{"compound": "(10-1) BiNb3O9 surface", "space_group": "P2_1/m, #11", "method": "HSE06, as a correction to r²SCAN", "remark": "about 0.7 eV more on a face of like energy; the crystal distorts in a learned potential", "HSE06 electron affinity [eV]": 3.66, "HSE06 ionization potential of the most stable surface [eV]": 7.08}
{"compound": "Cs3LuH6", "space_group": "I4/m", "system": "(132) surface", "method": "HSE06, as a correction to r²SCAN", "HSE06 electron affinity [eV]": 1.47, "HSE06 ionization potential of the most stable surface [eV]": 5.29}
{"compound": "(110) monazite-type lanthanum arsenate surface", "method": "HSE06, as a correction to r²SCAN", "HSE06 electron affinity [eV]": 2.11}
{"compound": "(100) Gd2TiO5 surface", "space_group": "P2_1/c, #14", "method": "HSE06, as a correction to r²SCAN", "remark": "about 0.8 eV more on a face of like energy", "HSE06 electron affinity [eV]": 1.60, "ionisation energy calculated with HSE06 [eV]": 7.20}